{"formula": "trigonal Br6MgSbTl", "sg": "P-31c", "xc": "MS2", "remark": "doubtful: it includes the strain energy of another functional's geometry", "formation enthalpy [eV/atom]": -1.0}
{"formula": "YSc2Al2N5", "sg": "I4/mmm", "xc": "HSE06 hybrid DFT", "computed minimum vertical band gap [eV]": 1.109}